## O-deficient, Ga-doped monoclinic Hf$_{0.5}$Zr$_{0.5}$O$_2$ (P21/c), 18.8% of cation sites holding Ga and 4.69% of O sites empty for charge neutrality, zero pressure, one Hf$_{13}$Zr$_{13}$Ga$_6$O$_{61}$ SQS
r2SCAN+rVV10 results
effective coordination number of O: 3.2
mean bond length of O: 2.084 Å

## wurtzite GaN with Be on 4.17% of the cation sites and O on 4.17% of the anion sites, zero pressure, one Ga$_{46}$Be$_2$N$_{46}$O$_2$ SQS
r2SCAN+rVV10 results
effective coordination number of O: 3.7
mean bond length of O: 1.988 Å

## monoclinic P21/c HfO$_2$ co-doped with Mg (6.25%) and Ta (12.5%) on the cation sublattice, zero pressure, one Hf$_{26}$Ta$_4$Mg$_2$O$_{64}$ SQS
r2SCAN+rVV10 results
effective coordination number of O: 3.4
mean bond length of O: 2.111 Å

## polar orthorhombic (Pca21) Hf0.5Zr0.5O2 with Al on 6.25% of the cation sites and compensating vacancies on 1.56% of the O sites, clamped to the polar phase's (001) plane at +3% biaxial strain, in its own lowest orientation, one quasi-random Hf15Zr15Al2O63 cell
r2SCAN+rVV10 results
effective coordination number of O: 3.1
mean bond length of O: 2.114 Å

## monoclinic (P21/c) Hf0.5Zr0.5O2 with Zn on 6.25% of the cation sites and compensating vacancies on 3.12% of the O sites, stress-free, one quasi-random Hf15Zr15Zn2O62 cell
r2SCAN+rVV10 results
effective coordination number of O: 3.4
mean bond length of O: 2.125 Å

## tetragonal (P42/nmc) ZrO2 with La on 6.25% of the cation sites, Ti on 3.12% of the cation sites and compensating vacancies on 1.56% of the O sites, stress-free, one quasi-random Zr29La2TiO63 cell
r2SCAN+rVV10 results
effective coordination number of O: 3.3
mean bond length of O: 2.149 Å

## Hf$_{0.5}$Zr$_{0.5}$O$_2$ (polar orthorhombic Pca2₁) doped with Y on 6.25% of the cation sublattice and charge-balanced by vacancies on 1.56% of O sites, in-plane lattice fixed to the polar phase's (111) plane at 0% biaxial strain, most stable orientation of this phase, one Hf$_{15}$Zr$_{15}$Y$_2$O$_{63}$ special quasirandom structure
r2SCAN+rVV10 results
effective coordination number of O: 3.4
mean bond length of O: 2.141 Å

## ZrO$_2$ in the tetragonal P42/nmc phase with 12.5% lutetium and 12.5% niobium substitution on the cation sublattice, zero pressure, one Zr$_{24}$Lu$_4$Nb$_4$O$_{64}$ SQS
r2SCAN+rVV10 results
effective coordination number of O: 3.1
mean bond length of O: 2.130 Å

## Sr:Hf$_{0.5}$Zr$_{0.5}$O$_2$ in the antipolar Pbca phase, 6.25 cation% Sr, with compensating V_O on 3.12% of O sites, zero pressure, one Hf$_{15}$Zr$_{15}$Sr$_2$O$_{62}$ SQS
r2SCAN+rVV10 results
effective coordination number of O: 3.3
mean bond length of O: 2.134 Å

## Pca2₁ ZrO$_2$ with La on 6.25% and Mo on 3.12% of the cation sites, zero pressure, one Zr$_{29}$La$_2$MoO$_{64}$ SQS
r2SCAN+rVV10 results
effective coordination number of O: 3.2
mean bond length of O: 2.139 Å

## Sc:Hf$_{0.5}$Zr$_{0.5}$O$_2$ in the antipolar Pbca phase, 6.25 cation% Sc, with compensating V_O on 1.56% of O sites, in-plane lattice fixed to the polar phase's (111) plane at -2% biaxial strain, most stable orientation of this phase, one Hf$_{15}$Zr$_{15}$Sc$_2$O$_{63}$ special quasirandom structure
r2SCAN+rVV10 results
effective coordination number of O: 3.4
mean bond length of O: 2.123 Å

## (Al,Gd):ZrO$_2$, tetragonal P42/nmc, 3.12% Al plus 3.12% Gd cation-site substitution with compensating vacancies on 1.56% of O sites, zero pressure, one Zr$_{30}$AlGdO$_{63}$ SQS
r2SCAN+rVV10 results
effective coordination number of O: 3.2
mean bond length of O: 2.138 Å

## O-deficient, La-doped monoclinic Hf$_{0.5}$Zr$_{0.5}$O$_2$ (P21/c), 6.25% of cation sites holding La and 1.56% of O sites empty for charge neutrality, zero pressure, one Hf$_{15}$Zr$_{15}$La$_2$O$_{63}$ SQS
r2SCAN+rVV10 results
effective coordination number of O: 3.4
mean bond length of O: 2.141 Å

## (Y,Ga):ZrO$_2$, tetragonal P42/nmc, 6.25% Y plus 6.25% Ga cation-site substitution with compensating vacancies on 3.12% of O sites, zero pressure, one Zr$_{28}$Y$_2$Ga$_2$O$_{62}$ SQS
r2SCAN+rVV10 results
effective coordination number of O: 3.3
mean bond length of O: 2.142 Å

## ZrO$_2$:La,Si (antipolar Pbca, La = 12.5% of cations, Si = 6.25% of cations, compensating V_O = 3.12% of O sites), zero pressure, one Zr$_{26}$La$_4$Si$_2$O$_{62}$ SQS
r2SCAN+rVV10 results
effective coordination number of O: 2.9
mean bond length of O: 2.094 Å

## monoclinic P21/c ZrO$_2$ co-doped with Lu (6.25%) and Nb (6.25%) on the cation sublattice, zero pressure, one Zr$_{28}$Lu$_2$Nb$_2$O$_{64}$ SQS
r2SCAN+rVV10 results
effective coordination number of O: 3.4
mean bond length of O: 2.138 Å

## monoclinic Hf$_{0.5}$Zr$_{0.5}$O$_2$ (P21/c) alloyed with Si at 6.25% of the metal sites, in-plane lattice fixed to the polar phase's (111) plane at -3% biaxial strain, most stable orientation of this phase, one Hf$_{15}$Zr$_{15}$Si$_2$O$_{64}$ special quasirandom structure
r2SCAN+rVV10 results
remark: the monoclinic phase is strongly distorted
effective coordination number of O: 3.0
mean bond length of O: 2.068 Å

## zincblende Al$_{0.75}$Sc$_{0.25}$N doped with O on 6.25% of anion sites and compensated by vacancies on 2.08% of cation sites, zero pressure, one Al$_{35}$Sc$_{12}$N$_{45}$O$_3$ SQS
r2SCAN+rVV10 results
effective coordination number of O: 2.8
mean bond length of O: 1.837 Å

## monoclinic (P21/c) HfO$_2$ where Al and Y occupy 6.25% and 6.25% of the cation sites and compensating vacancies occupy 3.12% of the O sites, zero pressure, one Hf$_{28}$Al$_2$Y$_2$O$_{62}$ SQS
r2SCAN+rVV10 results
effective coordination number of O: 3.3
mean bond length of O: 2.108 Å

## Ca:Hf$_{0.5}$Zr$_{0.5}$O$_2$ in the antipolar Pbca phase, 3.12 cation% Ca, with compensating V_O on 1.56% of O sites, in-plane lattice fixed to the polar phase's (111) plane at 0% biaxial strain, most stable orientation of this phase, one Zr$_{16}$Hf$_{15}$CaO$_{63}$ special quasirandom structure
r2SCAN+rVV10 results
effective coordination number of O: 3.4
mean bond length of O: 2.141 Å

## Ge-substituted Pca2₁ Hf$_{0.5}$Zr$_{0.5}$O$_2$, 6.25% of cation sites, in-plane lattice fixed to the polar phase's (111) plane at -1% biaxial strain, most stable orientation of this phase, one Hf$_{15}$Zr$_{15}$Ge$_2$O$_{64}$ special quasirandom structure
r2SCAN+rVV10 results
effective coordination number of O: 3.2
mean bond length of O: 2.104 Å

## Hf$_{0.5}$Zr$_{0.5}$O$_2$ in the tetragonal P42/nmc structure with Ca replacing 6.25% of the cations, charge-balanced by vacancies on 3.12% of the O sites, in-plane lattice fixed to the polar phase's (001) plane at 0% biaxial strain, most stable orientation of this phase, one Hf$_{15}$Zr$_{15}$Ca$_2$O$_{62}$ special quasirandom structure
r2SCAN+rVV10 results
remark: the tetragonal cell is distorted, and is tetragonal only on average
effective coordination number of O: 3.4
mean bond length of O: 2.146 Å

## Hf$_{0.5}$Zr$_{0.5}$O$_2$ in the tetragonal P42/nmc structure with La replacing 12.5% of the cations, charge-balanced by vacancies on 3.12% of the O sites, in-plane lattice fixed to the polar phase's (001) plane at -2% biaxial strain, most stable orientation of this phase, one Hf$_{14}$Zr$_{14}$La$_4$O$_{62}$ special quasirandom structure
r2SCAN+rVV10 results
remark: the tetragonal cell is distorted, and is tetragonal only on average
effective coordination number of O: 3.3
mean bond length of O: 2.149 Å

## Ge-substituted Pca2₁ Hf$_{0.25}$Zr$_{0.75}$O$_2$, 6.25% of cation sites, zero pressure, one Zr$_{23}$Hf$_7$Ge$_2$O$_{64}$ SQS
r2SCAN+rVV10 results
effective coordination number of O: 3.2
mean bond length of O: 2.112 Å